First-principles data

Pca2_1 ZrO₂ (111) slab in vacuum (5 cation layers), polar axis c, with 4 × (O replaced by 2 F) on each face per 46 Å² cell by one-shot HSE06 on r²SCAN+rVV10 orbitals and geometries (remark: not checked against measurements; the k-mesh can miss a band edge) → bulk-based EA of the positively polarized surface 3.67 eV, bulk-referenced electron affinity (negative polarization face) 4.36 eV
Pca2_1 HfO₂ (010) slab in vacuum (6 cation layers), polar axis c, with 2 NH3 taken up on each face per 26 Å² cell by r²SCAN+rVV10 (remark: not checked against measurements; sensitive to the arrangement of H; the k-mesh can miss a band edge) → mean electron affinity χ of the two faces, referenced to the bulk conduction band minimum 0.29 eV